Formula & Space group & Case & Method & Remark & Result \\
\hline
tetragonal mercury beryllium sulfide (HgBe$_4$S$_5$) & I$\bar{4}$m2, no. 119 & - & PET-MAD-S 1.6+D3(BJ) (machine-learned potential) & - & lowest optical phonon frequency at Γ (imaginary shown as negative) 22.10 1/cm \\
tetragonal niobium digermanide & I4/mmm, no. 139 & on the lattice of VGe2 & DFT-HSE06 & - & lowest optical phonon frequency at Γ (imaginary shown as negative) 207.0 1/cm \\
tetragonal intermetallic CsKTl$_2$Pb$_2$ & P4mm, no. 99 & - & DFT-r2SCAN & - & lowest optical phonon frequency at Γ (imaginary shown as negative) 32.23 1/cm \\
cubic Ca$_4$Po$_3$S & Pm$\bar{3}$m, no. 221 & - & DFT-r2SCAN & - & lowest optical phonon frequency at Γ (imaginary shown as negative) -85.35 1/cm; mean electronic dielectric constant ε$_∞$ 6.223; n$_∞$ (orientational average) 2.495; birefringence (n$_e$ − n$_o$) 0.000 \\
AlCTa$_2$ MAX phase & P6$_3$/mmc, no. 194 & -2.4% biaxial strain in the (10-10) plane & DFT-PBEsol & - & lowest optical phonon frequency at Γ (imaginary shown as negative) 69.35 1/cm \\
monoclinic copper hafnium selenide (Cu$_2$HfSe$_3$) & C2/m, no. 12 & - & PET-OMat-S (machine-learned potential) & - & lowest optical phonon frequency at Γ (imaginary shown as negative) 29.92 1/cm; κ$_l$,avg (300 K) 0.904 W/(m K); Tr(κ$_L$)/3 at room temperature with zero isotopic mass variance 0.907 W/(m K) \\
orthorhombic BiGa$_4$PSb$_2$ & Pmm2, no. 25 & - & DFT-PBEsol & - & lowest optical phonon frequency at Γ (imaginary shown as negative) 36.36 1/cm \\
FeIr7 & Fm-3m & at 20 GPa & DFT-PBEsol & not the ground state & lowest optical phonon frequency at Γ (imaginary shown as negative) 100.3 1/cm \\